Computed values

Crystal & Space group & System & Theory & Remark & Result \\
\hline
Sn$_{3}$Si$_{2}$Ge & Cm, No. 8 & - & HSE06 & - & V/N 27.5 Å^3/atom \\
Ti$_{2}$CuGe & P4/mmm, No. 123 & - & HSE06 & - & V/N 14.8 Å^3/atom \\
Ca$_{4}$Mg & I4/m, No. 87 & - & LDA & - & V/N 36.3 Å^3/atom \\
CaNiZn$_{4}$ & P$\bar{6}$m2, No. 187 & on the lattice of CaNiCu4 & r2SCAN & - & mean NN distance 2.520 Å; average Zn-site bond length (first coordination sphere) 2.477 Å \\
MnInSn & I4mm, No. 107 & - & PBEsol & - & E$_{form}$ 0.23 eV per atom \\
Hf4C2SbP & P-6m2 & - & LDA & - & E$_{form}$ -1.03 eV per atom \\
BaTa2Se6 & P-31m & - & HSE06 & - & E$_{form}$ -1.11 eV per atom \\
RhCuAl2 & Fm-3m & - & PBEsol & - & resistivity ρ at 300 K 11.7 μΩ·cm \\
ScCuZn$_{2}$ & Fm$\bar{3}$m, No. 225 & - & HSE06 & - & computed band-gap energy 0.00 eV \\
CaSiTeO6 & P-6c2 & - & PBEsol & doubtful & directionally averaged hole effective mass (harmonic mean) 2.735 mₑ \\
BaAuSi$_{2}$Ge & I4mm, No. 107 & - & r2SCAN+D3(BJ) & - & DOS near E$_{F}$ (about ±0.2 eV) 0.217 states/eV per atom \\
ZrMoTe$_{4}$ & Pmmn, No. 59 & - & rVV10 & - & DOS near E$_{F}$ (about ±0.4 eV) 0.757 states/eV per atom; G$_{Hill}$ 16.79 GPa; Young's modulus (Voigt–Reuss–Hill average) 43.82 GPa; Poisson's ratio from the Hill-averaged bulk and shear moduli 0.305 \\
Rh$_{6}$CuNiAl$_{4}$ & I4/mmm, No. 139 & -0.75% biaxial strain in the (100) plane & r2SCAN & without LO-TO splitting & highest optical phonon frequency at Γ 381 1/cm \\
K2TeO4 & I-42m & - & SevenNet-0+D3(BJ) (machine-learned potential) & - & bulk modulus 19 GPa \\
ordered GeS$_{0.25}$Se$_{0.25}$Te$_{0.5}$ & R3m & -1.5% biaxial (0001) strain at constant perpendicular cell length & vdW-DF-cx & - & computed band-gap energy 0.15 eV \\
cubic antiperovskite AuCa$_{3}$N & - & uniaxial strain ε = -2.4% along [001] & MS-PBEl & - & DOS near E$_{F}$ (about ±0.2 eV) 0.529 states/eV per atom; ΔE vs. the undeformed cell 4.699 meV/atom; uniaxial tensile stress (negative in compression) -2.588 GPa \\
AgCuAl$_{2}$O$_{4}$ & P$\bar{6}$m2, No. 187 & - & TASK & - & m$_{e}$* 0.93 mₑ \\
MgZrTeO$_{6}$ & P312, No. 149 & +3% biaxial strain in the (11-20) plane, other dimensions held & r2SCAN & without LO-TO splitting & highest optical phonon frequency at Γ 655 1/cm \\
ZrNbAl$_{6}$ & Cmmm, No. 65 & - & HSE06 & - & DOS near E$_{F}$ (about ±0.2 eV) 0.213 states/eV per atom \\
MgTiPdIn & F-43m & - & LDA & - & DOS near E$_{F}$ (about ±0.2 eV) 0.554 states/eV per atom; mean Fermi velocity ⟨v$_{F}$⟩ 3.694 10⁵ m/s \\
VF$_{5}$ & P4/n, No. 85 & at 1.5 GPa & vdW-DF2 & without LO-TO splitting & highest optical phonon frequency at Γ 736 1/cm \\
Ru$_{2}$Ir & P$\bar{6}$m2, No. 187 & - & HISS & - & DOS near E$_{F}$ (about ±0.2 eV) 0.585 states/eV per atom \\
Zn$_{4}$SeS$_{2}$Te & Cm, No. 8 & - & PBEsol & doubtful & mean clamped-ion dielectric constant 7.188; long-wavelength index of refraction (isotropic average) 2.681 \\
Mn$_{2}$AlIn & P4/mmm, No. 123 & - & optB88-vdW & - & computed band-gap energy 0.00 eV \\
AcInSe$_{2}$ & R$\bar{3}$m, No. 166 & - & HSE06 & - & computed band-gap energy 1.89 eV \\
FeTaO$_{4}$ & I$\bar{4}$m2, No. 119 & -3.6% biaxial strain in the (001) plane, other dimensions held & r2SCAN0 & - & computed band-gap energy 4.51 eV \\
rock-salt BaTe & - & at 0.5 GPa & r2SCAN & - & directionally averaged hole effective mass (harmonic mean) 0.422 mₑ \\
Al4P2AsSb & Amm2 & - & HSE12 & - & computed minimum direct band gap 1.476 eV \\
BaScF$_{5}$ & P4/mmm, No. 123 & on the lattice of BaYF5 & PBEsol & - & mean clamped-ion dielectric constant 2.929; long-wavelength index of refraction (isotropic average) 1.711; signed birefringence (n$_{ε}$ − n$_{ω}$) -0.058 \\
CaMgPd$_{2}$Si$_{2}$ & P$\bar{3}$m1, No. 164 & on the lattice of CaMgPd2Ga2 & MS2 & - & DOS near E$_{F}$ (about ±0.2 eV) 0.399 states/eV per atom \\
Hf$_{2}$PbC MAX phase & - & - & SevenNet-0 (machine-learned potential) & - & E$_{form}$ -0.69 eV per atom \\
Cd$_{2}$Zn$_{2}$Se$_{3}$Te & Pm, No. 6 & +6.75% shear strain between [001] and [010] & HSE06 & - & computed band-gap energy 1.55 eV \\